At the r2SCAN+rVV10 level, C12H22N4 (No. 2) shows a ΔE_f of -0.12 eV/atom. At the r2SCAN level, Cu4Pd8Y (No. 139) shows a ΔE_f of -0.34 eV/atom. According to r2SCAN+rVV10, C8H5N4NaO4 (No. 2) has a ΔE_f of -0.41 eV/atom. According to r2SCAN+rVV10, Zn2NaCs3Cl8 (No. 164) has a ΔE_f of -1.99 eV/atom. According to r2SCAN, Ga2CoZr3Hf3 (No. 189) has a ΔE_f of -0.37 eV/atom. According to r2SCAN+rVV10, RuInI6 (No. 5) has a ΔE_f of -0.38 eV/atom. At the r2SCAN level, AuCa2Sr (No. 62) shows a ΔE_f of -0.47 eV/atom. According to r2SCAN+rVV10, HfPb3Na2Se6 (No. 12) has a ΔE_f of -1.07 eV/atom. At the r2SCAN level, SnSc2P (No. 166) shows a ΔE_f of -1.16 eV/atom. At the r2SCAN level, Mg4CaSr3 (No. 123) shows a ΔE_f of -0.05 eV/atom. At the r2SCAN level, Ti7As4 (No. 12) shows a ΔE_f of -0.98 eV/atom. According to r2SCAN+rVV10, ThTl2I4Cl2 (No. 12) has a ΔE_f of -1.38 eV/atom. At the r2SCAN level, HfAg2CaF8 (No. 47) shows a ΔE_f of -3.11 eV/atom. At the r2SCAN level, Pt9RuMg2 (No. 123) shows a ΔE_f of -0.42 eV/atom. At the r2SCAN level, AlMnCr (No. 107) shows a ΔE_f of -0.15 eV/atom. At the r2SCAN+rVV10 level, BiCaCs (No. 129) shows a ΔE_f of -0.93 eV/atom.